First-principles data

Within r²SCAN, CaCu<sub>3</sub>Ga<sub>2</sub>(201) surface [#65] is found to have a surface energy of 1.1 J/m².